Q: What does r2SCAN give for the (11-21) surface of GaAl2N3 (space group P3m1) (remark: may be polar)?
A: The surface formation energy is 2.7 J/m^2.

Task: estimate the r2SCAN result for the (11-26) surface of Li4Zn3S5 (space group R3m).
Answer: surface formation energy 0.6 J/m^2

Task: estimate the r2SCAN result for a (001)-oriented surface of La3Ru4Ge4 (space group I4/mmm, no. 139).
Answer: surface formation energy 0.4 J/m^2

As measured, TiO2 (rutile, P42/mnm) has a mean surface energy of 2.2 J/m² (calorimetry).
Q: What does r2SCAN give for a (010)-oriented surface of ramsdellite TiO2?
A: The surface formation energy is 0.7 J/m^2.

Q: What does r2SCAN give for a (111)-oriented surface of K2Mo3Te4 (space group Pm-3m, no. 221)?
A: The surface formation energy is 0.2 J/m^2.

Task: estimate the r2SCAN+rVV10 result for a (102)-oriented surface of Sr2CdF6 (space group I4/mmm, no. 139).
Answer: surface formation energy 0.6 J/m^2

Task: estimate the r2SCAN result for the (110) surface of Mn5SiB2 (space group I4/mcm).
Answer: surface formation energy 2.4 J/m^2

Q: What does r2SCAN give for a (111)-oriented surface of Ni7Pt (space group Fm-3m, no. 225)?
A: The surface formation energy is 2.0 J/m^2.

Q: What does r2SCAN give for a (261)-oriented surface of Mo4Cr4Mn4Si23 (space group C2, no. 5) (NM calculation) (remark: may be polar)?
A: The surface formation energy is 2.0 J/m^2.

Task: estimate the r2SCAN+rVV10 result for a (210)-oriented surface of normal spinel MgIn2S4.
Answer: surface formation energy 0.7 J/m^2

Q: What does r2SCAN give for a (010)-oriented surface of Lu7HfW11SbO48 (space group P1, no. 1)?
A: The surface formation energy is 0.5 J/m^2.

Q: What does r2SCAN give for the (10-11) surface of Sc2MgN (space group P63/mmc)?
A: The surface formation energy is 1.3 J/m^2.

Task: estimate the r2SCAN result for the (10-10) surface of TaRu7 (space group P-6m2).
Answer: surface formation energy 2.8 J/m^2

Q: What does r2SCAN give for a (110)-oriented surface of Cd2P5 (space group F-43m, no. 216)?
A: The surface formation energy is 0.6 J/m^2.

Task: estimate the r2SCAN+U+rVV10 result for a (0001)-oriented surface of TlFe(CO3)(SeO3) (space group P31c, no. 159).
Answer: surface formation energy 0.4 J/m^2

Task: estimate the r2SCAN result for a (311)-oriented surface of SrLa2O4 (space group Fd-3m, no. 227) (remark: perhaps lowered by a distortion).
Answer: surface formation energy 0.9 J/m^2

Task: estimate the r2SCAN+rVV10 result for the (21-31) surface of HgCd3Te8 (space group R-3) (remark: perhaps lowered by a distortion).
Answer: surface formation energy 0.4 J/m^2

Task: estimate the r2SCAN result for a (110)-oriented surface of YScRu2 (space group Fm-3m, no. 225).
Answer: surface formation energy 1.8 J/m^2

Q: What does r2SCAN+rVV10 give for a (001)-oriented surface of NaY2O2 (space group I4/mmm, no. 139)?
A: The surface formation energy is 0.4 J/m^2.

Task: estimate the r2SCAN result for a (10-10)-oriented surface of LuSc2N (space group P63/mmc, no. 194).
Answer: surface formation energy 1.5 J/m^2

Task: estimate the r2SCAN result for a (100)-oriented surface of W3TeS5 (space group Pnma, no. 62).
Answer: surface formation energy 0.0 J/m^2

Q: What does r2SCAN give for the (100) surface of Fe8Ga (space group C2/m)?
A: The surface formation energy is 2.3 J/m^2.

Q: What does r2SCAN give for a (0001)-oriented surface of ordered Hf0.5Ti0.5Pd3 (space group P63/mmc, no. 194)?
A: The surface formation energy is 1.7 J/m^2.

Task: estimate the r2SCAN result for the (10-14) surface of BaLaSe2 (space group R-3m).
Answer: surface formation energy 0.5 J/m^2

Task: estimate the r2SCAN result for a (10-10)-oriented surface of PbTaO2N (space group P31, no. 144).
Answer: surface formation energy 0.8 J/m^2

Q: What does r2SCAN give for a (211)-oriented surface of Ca3Cu4Zn4 (space group I-43m, no. 217)?
A: The surface formation energy is 1.1 J/m^2.

Q: What does r2SCAN+rVV10 give for a (150)-oriented surface of ordered In0.3Al0.7Sb (space group C222, no. 21)?
A: The surface formation energy is 0.7 J/m^2.

Q: What does r2SCAN give for a (110)-oriented surface of NbFeAs (space group F-43m, no. 216) (NM calculation)?
A: The surface formation energy is 2.3 J/m^2.

Task: estimate the r2SCAN result for the (011) surface of InVO4 (space group Cmcm).
Answer: surface formation energy 0.7 J/m^2

Task: estimate the r2SCAN result for a (100)-oriented surface of Sr3SbBr3 (space group Pm-3m, no. 221).
Answer: surface formation energy 0.3 J/m^2

Task: estimate the r2SCAN result for a (101)-oriented surface of Sr2Ca3LaCu2Zn4Si6 (space group C2/m, no. 12).
Answer: surface formation energy 1.0 J/m^2

Task: estimate the r2SCAN result for a (20-1)-oriented surface of HoWO4Cl (space group C2/m, no. 12).
Answer: surface formation energy 0.5 J/m^2